orthorhombic MgSi2O5 in Cmcm, No. 63 was studied in GGA-PBEsol, where its lowest optical-branch frequency at the BZ center (negative for an imaginary mode) equals 156.6 cm⁻¹, its mean high-frequency relative permittivity equals 3.183 and its n_avg (long-wavelength limit, mean over directions) equals 1.784.
monoclinic Ba2SrCu3O6 in C2/m, No. 12 (under biaxial strain of +2.4% in the (100) plane) was studied in GGA-PBEsol, where its lowest optical-branch frequency at the BZ center (negative for an imaginary mode) equals 100.4 cm⁻¹.
CuAgBi in P63mc was studied in GGA-PBEsol, where its lowest optical-branch frequency at the BZ center (negative for an imaginary mode) equals 41.85 cm⁻¹.
tetragonal Fr2NaScBr2Cl4 in I4/mmm, No. 139 (at the lattice parameters of Fr2AgScBr2Cl4) was studied in r²SCAN, where its lowest optical-branch frequency at the BZ center (negative for an imaginary mode) equals 30.48 cm⁻¹, its mean high-frequency relative permittivity equals 2.997, its n_avg (long-wavelength limit, mean over directions) equals 1.731 and its n_e − n_o equals 0.018.